PBEsol run on Ti3Rh in Pm-3m finished: mean atomic volume = 15.4 Å^3/atom